First-principles data

1. Si(001) with an overlayer of SiO2 (model 3), Si atom (bonded to 1 H at 1.48 Å and 3 Si at 2.34 to 2.35 Å; bonded to the added H; 5.0 Å into the Si from the interface) at a Si vacancy with added 4 H (charge 0; 3.4 Å into the Si from the interface) in a stack: r2SCAN ΔSCF on HSE06 geometries (remark: atoms' shifts narrowly missed their lab check; one small model of the interface; the frozen core made Si's shifts 12% too large in test molecules) ΔBE(Si 2p) vs. the interior mean of defect-free Si -0.04 eV